Calculated properties

Crystal, Space group, System, Functional, Remark, Result
Be4CuAl, F-43m, -3% biaxial strain in the (110) plane, DFT-PBE, -, D(E) averaged from about 0.2 eV below to about 0.2 eV above EF 0.141 states/eV per atom; mean in-plane stress σ∥ (positive = tensile) -10.40 GPa
VTiCN, P4/mmm, -, DFT-r2SCAN, -, D(E) averaged from about 0.2 eV below to about 0.2 eV above EF 0.498 states/eV per atom; mean Fermi velocity ⟨vF⟩ 5.178 10⁵ m/s
Zr2Mo3C3Sn2, P3m1, -, rev-vdW-DF2, -, D(E) averaged from about 0.2 eV below to about 0.2 eV above EF 0.668 states/eV per atom
B1 titanium carbide, -, at 3 GPa, revTPSS, -, D(E) averaged from about 0.2 eV below to about 0.2 eV above EF 0.146 states/eV per atom
hcp cadmium, P6_3/mmc, -, AM05, -, D(E) averaged from about 0.2 eV below to about 0.2 eV above EF 0.223 states/eV per atom; mean Fermi velocity ⟨vF⟩ 13.35 10⁵ m/s
ordered Sr0.5Ca0.5ReBi2, P4mm, -, DFT (LDA), -, D(E) averaged from about 0.2 eV below to about 0.2 eV above EF 0.711 states/eV per atom
SrCoSO, Cmcm, -, DFT-PBE, not the ground state, D(E) averaged from about 0.2 eV below to about 0.2 eV above EF 0.514 states/eV per atom; largest local spin magnetic moment μ_spin 2.297 μB
TaSnC2, P6_3mc, at 5 GPa, DFT-PBE, -, D(E) averaged from about 0.2 eV below to about 0.2 eV above EF 0.279 states/eV per atom
TaGe, F-43m, -, DFT-PBE, -, D(E) averaged from about 0.2 eV below to about 0.2 eV above EF 0.855 states/eV per atom; mean Fermi velocity ⟨vF⟩ 3.668 10⁵ m/s
CsCl-type MgPd, Pm-3m, +1% uniaxial strain along [001], LAK, -, D(E) averaged from about 0.2 eV below to about 0.2 eV above EF 0.422 states/eV per atom; elastic strain energy -0.133 meV atom⁻¹; axial stress under uniaxial loading (tensile positive) -0.620 GPa
TaNI, -, freestanding sheet, PW91, -, D(E) averaged from about 0.2 eV below to about 0.2 eV above EF 0.749 states/eV per atom
AuInAsCl, P3m1, -, PBE+rVV10L, -, D(E) averaged from about 0.2 eV below to about 0.2 eV above EF 0.457 states/eV per atom
HfMoP2, Imm2, -, DFT-PBEsol, -, D(E) averaged from about 0.2 eV below to about 0.2 eV above EF 0.199 states/eV per atom; mean Fermi velocity ⟨vF⟩ 2.999 10⁵ m/s
FeB-type hafnium monosilicide, -, -, DFT-r2SCAN, -, D(E) averaged from about 0.2 eV below to about 0.2 eV above EF 0.180 states/eV per atom
CoPdFe, P-3m1, -, DFT-PBEsol, -, D(E) averaged from about 0.2 eV below to about 0.2 eV above EF 0.933 states/eV per atom; spin polarization near the Fermi level -64.36 %; largest local spin magnetic moment μ_spin 2.828 μB
Zr2NiZnAl2, C2/m, -2% biaxial strain in the (001) plane, DFT-PBEsol, -, D(E) averaged from about 0.2 eV below to about 0.2 eV above EF 0.673 states/eV per atom; elastic strain energy 8.731 meV atom⁻¹; mean in-plane stress σ∥ (positive = tensile) -4.507 GPa
C15 NaPt2, -, -, DFT-PBEsol, doubtful, D(E) averaged from about 0.2 eV below to about 0.2 eV above EF 0.387 states/eV per atom
CoTi, Pm-3m, on the lattice of CoGa, DFT-PBEsol, -, D(E) averaged from about 0.2 eV below to about 0.2 eV above EF 1.257 states/eV per atom; mean Fermi velocity ⟨vF⟩ 3.461 10⁵ m/s; largest local spin magnetic moment μ_spin 0.000 μB
TaWSe4, P-6m2, -, rVV10, -, D(E) averaged from about 0.2 eV below to about 0.2 eV above EF 0.450 states/eV per atom
ordered TiGaSn0.5Ge0.5, P4mm, -2.4% biaxial strain in the (001) plane, DFT-PBEsol, -, D(E) averaged from about 0.2 eV below to about 0.2 eV above EF 0.554 states/eV per atom; elastic strain energy 12.62 meV atom⁻¹; mean in-plane stress σ∥ (positive = tensile) -5.152 GPa
Y2TeSe, R-3m, -, DFT-PBEsol, -, D(E) averaged from about 0.2 eV below to about 0.2 eV above EF 0.433 states/eV per atom
Li3Au, Fm-3m, -, DFT-PBEsol, -, D(E) averaged from about 0.2 eV below to about 0.2 eV above EF 0.330 states/eV per atom; mean Fermi velocity ⟨vF⟩ 7.254 10⁵ m/s; GH 10.59 GPa; Young's modulus (Voigt–Reuss–Hill average) 29.03 GPa; elastic stiffness coefficient c11 39.27 GPa; elastic stiffness coefficient c12 36.13 GPa
NbO2, -, sheet, rSCAN, -, D(E) averaged from about 0.2 eV below to about 0.2 eV above EF 0.724 states/eV per atom
CrCdTe2, R3m, on the lattice of CrMnTe2, DFT-PBE, -, D(E) averaged from about 0.2 eV below to about 0.2 eV above EF 0.480 states/eV per atom; mean Fermi velocity ⟨vF⟩ 3.574 10⁵ m/s; spin polarization near the Fermi level 100 %; largest local spin magnetic moment μ_spin 3.639 μB